Calculated properties

* ordered Y₂Mg₀.₅Zn₀.₅ (P4/mmm, No. 123): LDA density of states N(E) averaged over approximately EF ± 0.2 eV 1.377 states/eV per atom
* In1 O1 Sr3 (Pm-3m, No. 221): rev-vdW-DF2 density of states N(E) averaged over approximately EF ± 0.2 eV 0.964 states/eV per atom
* CaHfAu2 (P4/mmm): PBEsol density of states N(E) averaged over approximately EF ± 0.2 eV 0.796 states/eV per atom, average Fermi velocity 3.813 10⁵ m/s, Hill-averaged shear modulus GH 32.05 GPa, isotropic Young's modulus in the Voigt–Reuss–Hill (VRH) scheme 85.87 GPa, elastic stiffness coefficient c11 113.0 GPa, elastic stiffness coefficient c12 82.43 GPa
* Au1 Br2 Cl2 K2 (Cmmm, No. 65): r2SCAN+D4+SOC density of states N(E) averaged over approximately EF ± 0.2 eV 0.458 states/eV per atom